First-principles data

glassy La2Hf2O7, reaction Hf-O + HF → Hf-F + H-O of one molecule with one Hf-O bond, at one 2.27 Å bond between the attacked Hf (bonded to 6 O) and the leaving O (bonded to 2 Hf and 2 La, at 90°, 97° and 171° to the bond), selected for its low transition state / PBE0-D3(BJ) on r²SCAN+rVV10 geometries (remark: the same calculation in r2SCAN+rVV10 missed its lab check on reaction energies; a learned potential made the glass; other bonds change too; the search is unsure in glasses with a metal; the molecule falls apart with no barrier; the attacked bond doesn't fully break) / reaction energy ΔE referenced to the isolated molecule and the bare glass, negative if favorable -1.53 eV
aqueous [Zn(C2H3O2)3(H2O)3]⁻, octahedral, singlet, ligand bound by 3 carboxyl O; ligand, in any protonation state: acetate / B3LYP-D4/C-PCM with 12 explicit outer waters / dav(Zn–O_carboxyl) 2.129 Å / mean Zn–O(water) bond distance 2.141 Å / H-bond count with outer waters (solute as donor) 3 / number of HOH···solute hydrogen bonds from the outer waters 9
SiC (silicon carbide) (P6_3mc), substitutional B on the Si site at the Si-core 90° Shockley partial in the basal plane, 4H polytype, Burgers vector 1/3⟨1-100⟩, line along ⟨11-20⟩, glide plane (0001), core structure: glide set, with the single-period reconstruction, one defect per 12.3 Å of line / dielectric-dependent r²SCAN hybrid on r²SCAN geometries (remark: the same calculation in r2SCAN missed its lab check in Si) / dislocation binding energy with the Fermi level at the middle of the band gap, positive if attractive, defect charge -1 in the bulk and 0 at the dislocation core 1.24 eV
polar orthorhombic (Pca21) HfO2 with N on 3.12% of the anion sites and compensating vacancies on 1.56% of the O sites, lattice-matched to the (001) plane of the polar phase at 0% biaxial strain, in its own lowest-energy orientation, Hf32O61N2 supercell / LDA (remark: not checked against measurements) / film energy relative to the polar orthorhombic phase (Pca2_1) film 0.0 meV per formula unit
glassy SrTiO3, reaction Ti-O + NH3 → Ti-NH2 + H-O of one molecule with one Ti-O bond, at one 1.92 Å bond picked as typical, with the attacked Ti bonded to 5 O, and the leaving O to 3 Ti and 2 Sr at angles of 84°, 92°, 102° and 114° to the bond / transition-state theory on r²SCAN+rVV10 (remark: not checked against measurements; a learned potential made the glass; other bonds change too; may be several orders of magnitude too high; the search is unsure in glasses with a metal; the attacked bond doesn't fully break; no tunnelling or back reaction) / log10 of the rate in s⁻¹, normalized per bond, at the equilibrium gas loading for 1 bar and 25 °C -29.3
(101) surface of α-cristobalite SiO2 with 4.9 Q³ silanols/nm², band of the Si-O stretch of O bonded to Hf and Si (mixed with the Hf-O stretch of O bonded to Hf and Si; one mode per cell) at the reacting site before the step Hf-O-H* + AlMe3 → Hf-O-AlMe2* + CH4 (earlier: HfCl4 binds at O-H and loses Cl as HCl, then H2O replaces the grafted group's Cl with OH, releasing HCl (three times)), supercell cross-section 1.6 nm² / rev-vdW-DF2 (remark: not checked against measurements) / infrared band strength per cell for out-of-plane polarisation 410 km/mol
In-Ga-Zn oxide (amorphous, 4:1:1 metal atomic ratio), O atom (bonded to 3 In and 1 Zn; 2.80 Å from the defect) at interstitial H (charge -1; as a hydroxyl; nearest metals Zn at 2.4 Å, In at 2.5 Å, Zn at 2.7 Å, In at 2.8 Å and In at 3.0 Å) / r²SCAN (remark: such values missed their lab check; a learned potential made the glass; it may ionize in a larger cell; metals trap two of the electrons, and in HSE06 such forms are almost never as stable as charge +1) / ¹⁷O quadrupole coupling constant (C_Q) 3.67 MHz / asymmetry ηQ of the quadrupole coupling tensor 0.17
CH4 adsorbed on Al/Ru-terminated RuAl(110) / detailed balance with unit sticking on rev-vdW-DF2 (remark: this method missed its lab check on binding energies) / base-10 logarithm of the desorption rate constant in s⁻¹ at 200 °C 11.3 / base-10 logarithm of the desorption rate constant in s⁻¹ at 300 °C 11.5 / base-10 logarithm of the desorption rate constant in s⁻¹ at 400 °C 11.6
zinc-blende ZnSe (F-43m), Ge on Zn's site, in its lowest form at each charge / r²SCAN (remark: not checked against measurements) / elastic dipole P at charge 0, with Pij = P δij (positive for expansion of the host) 6.4 eV
a-In-Ga-O (cation ratio In:Ga = 1:5), H atom (of a hydroxyl; nearest O at 0.981 and 1.86 Å; its O has Ga at 2.00 Å (which has 5 O), In at 2.23 Å (6 O), Ga at 2.26 Å (6 O)) at interstitial H (charge +1; as a hydroxyl; nearest metals Ga at 2.4 Å, Ga at 2.6 Å, Ga at 2.7 Å, In at 2.8 Å and In at 2.9 Å) / HSE06 on r²SCAN geometries (remark: such values missed their lab check, which had only other elements; a learned potential made the glass) / ²H quadrupole coupling C_Q (eQV_zz/h) 0.243 MHz / asymmetry ηQ of the quadrupole coupling tensor 0.04
gaseous CuC8F12H6O5P, the monomer of Cu4(C6H6F9O3P)4(O2CCF3)4 (C6H6F9O3P has SMILES FC(F)(F)COP(OCC(F)(F)F)OCC(F)(F)F), from the crystal with space group C2/c, 2 formula units per primitive cell, an ordered model of a disordered crystal / rev-vdW-DF2 / net dipole moment 6.68 D
As vacancy near the interface of Al2O3 on As-terminated In0.5Ga0.5As(001), distance into In0.5Ga0.5As from interface 1 of 3.8 Å, interface 1 being the upper (001) face of In0.5Ga0.5As with As termination, against Al2O3, neighbours 2 Ga + 2 In / HISS (remark: one site in one model; shallow levels aren't counted; the defect moves or rebonds away from this site; includes a wider rearrangement of the stack) / q(EF = E_VBM), In0.5Ga0.5As 1 e / stable charge state at the CBM of In0.5Ga0.5As -3 e
β-silicon nitride, (Vac_N + O_N) complex, 3-fold Si-coordinated N site (mean distance 1.73 Å) and 3-fold Si-coordinated N site (mean distance 1.74 Å), total magnetic moment 1 μB for q = -1 and 0 μB for q = -2 / HISS + one-dimensional multiphonon theory with HSE06 coupling (remark: from an extrapolated curve; depends on where the coupling is taken; such values missed their lab check badly, and real capture can be far faster) / direct NMP electron capture cross section, 300 K, charge state -1 2.9e-20 cm²
gaseous MgCp(CF3), name: (cyclopentadienyl)(trifluoromethyl)magnesium / G0W0@ωB97X-D3(BJ)//ωB97X-D3(BJ) (remark: not checked against measurements) / ionization energy of occupied level 2, counted from the highest, degenerate levels grouped 10.6 eV / ionization energy of occupied level 3, counted from the highest, degenerate levels grouped 13.7 eV / ionization energy of occupied level 4, counted from the highest, degenerate levels grouped 14.1 eV / ionization energy of occupied level 5, counted from the highest, degenerate levels grouped 14.1 eV / ionization energy of occupied level 6, counted from the highest, degenerate levels grouped 14.3 eV / ionization energy of occupied level 7, counted from the highest, degenerate levels grouped 14.6 eV
RhAl (rhodium aluminide) (Pm-3m), Sb diffusion via vacancies, on the Al sublattice, in a pair with one Al vacancy / optB86b-vdW on r²SCAN geometries (remark: the same calculation in r2SCAN missed its lab check; an upper bound) / activation energy of diffusion at a fixed vacancy concentration 1.44 eV
gaseous Ta(NtBu)Cl3, name: (tert-butylimido)trichlorotantalum / G0W0@ωB97X-D3(BJ)//ωB97X-D3(BJ) (remark: not checked against measurements) / ionization energy of occupied level 7, counted from the highest, degenerate levels grouped 13.4 eV / ionization energy of occupied level 8, counted from the highest, degenerate levels grouped 13.4 eV / ionization energy of occupied level 9, counted from the highest, degenerate levels grouped 14.0 eV / ionization energy of occupied level 10, counted from the highest, degenerate levels grouped 14.2 eV / ionization energy of occupied level 11, counted from the highest, degenerate levels grouped 15.5 eV / ionization energy of occupied level 12, counted from the highest, degenerate levels grouped 15.9 eV
AlN (aluminum nitride), (Si_Al + Ca_Al) complex, net charge 0 e / r²SCAN / N Bader charge (one atom, 1.2 Å from the defect center) -2.31 e / N Bader charge (one atom, 2.3 Å from the defect center) -2.38 e / N Bader charge (one atom, 2.4 Å from the defect center) -2.38 e / Al Bader charge (one atom, 2.6 Å from the defect center) 2.40 e / N Bader charge (mean of 2 atoms, 2.7 Å from defect centre) -2.31 e / N Bader charge (one atom, 3.2 Å from the defect center) -2.38 e
monolayer SnSSe on monolayer SnSe2, S-Sn-Se from the bottom, in AbC AbC stacking, stacking sequence read from the bottom up, capital letters denote anions, lattice-matched by strain / HSE06-D3(BJ) on r²SCAN+rVV10 geometries (remark: not checked against measurements) / dipole potential step (upper vacuum relative to lower vacuum) 251.8 mV
Si (silicon), (Cr_i + Au_Si) complex, charge -1, spin 2, about Cs symmetry, nucleus: Si with 4 Si at 2.32 to 2.42 Å and 1 Cr at 2.51 Å, 2.51 Å from the atom with the most spin / HSE (remark: sensitive to the k-mesh; the isotropic part lacks core polarization) / smallest-magnitude principal value of the ²⁹Si hyperfine tensor 10.1 MHz / ²⁹Si principal hyperfine coupling constant (intermediate in magnitude) 10.2 MHz / largest-magnitude principal value of the ²⁹Si hyperfine tensor 13.1 MHz
amorphous In-Ga-Zn oxide (In:Ga:Zn = 1:3:2), Ga atom (bonded to 4 O; 3.93 Å from the defect) at an O vacancy holding one H (charge -1; as H on metal; the missing O was bonded to 2 Ga and 2 Zn; nearest metals Ga at 1.8 Å, Zn at 2.2 Å, Ga at 2.4 Å, Zn at 3.3 Å and Ga at 3.6 Å) / LAK on r²SCAN geometries (remark: such values missed their lab check; a learned potential made the glass; metals trap two of the electrons, and in HSE06 such forms are almost never as stable as charge +1) / ⁷¹Ga quadrupolar coupling constant C_Q 5.3 MHz
Pca2₁ HfO2 with 6.25% Nd on cation sites, compensated by vacancies on 1.56% of O sites, 0% biaxial strain relative to the polar phase's (111) plane, lowest-energy orientation for this phase, one Hf30Nd2O63 SQS cell / GGA-PBEsol (remark: not checked against measurements) / smallest of the three pseudocubic lattice parameters 5.043 Å / middle pseudocubic lattice parameter 5.086 Å / longest pseudocubic lattice parameter 5.249 Å
V_N–H complex near the Al2SiO5/GaN(0001) interface, interface 1 (Al2SiO5 on Ga-polar GaN(0001)), 1.5 Å into the GaN / HSE (remark: one site in one model; shallow levels aren't counted; the passivant doesn't stay bonded at the defect; includes a wider rearrangement of the stack; its depth differs with its charge) / q(EF = E_VBM), GaN 4 e / stable charge state at the CBM of GaN 0.00 e
monoclinic hafnium oxide (P2_1/c), (Zr_Hf + La_Hf) complex, N↑ − N↓ equivalent to 2 μB at q = +1 and 1 μB at q = 0 / DD-r²SCAN + one-dimensional multiphonon theory with HSE06 coupling (remark: the host also self-traps holes; from an extrapolated curve; near or past the s-wave limit, so it only shows fast capture; such values missed their lab check badly, and real capture can be far faster) / direct NMP hole capture cross section, 300 K, charge state 0 5.3e-14 cm²
2L CaI2 with parallel AbC BcA stacking, stacking sequence read from the bottom up, capital letters denote anions / optB86b-vdW (remark: not checked against measurements; sensitive to the choice of valence shells) / bilayer energy minus that of the AbC AbC stacking sequence 5.13 meV per unit cell / vertical distance between the nearest atomic planes of adjacent layers 3.449 Å